First-principles data

AlLaO4Sr (P4_2/nmc, no. 137) | DFT-r2SCAN | atomic volume 12.7 A^3/atom
InLaO3 (R-3, no. 148) | DFT-HSE06 | net spin moment 0.00 μB per atom